## Ga(OH)$_2$F [P$\bar{1}$, #2], (100) facet
band alignment (HSE06, as a correction to r²SCAN+rVV10) results
remark: about 0.6 eV more on a face of like energy
minimum band offset relative to InP (HSE06): 0.00 eV
electron injection barrier from InP at the most stable face (HSE06): 0.00 eV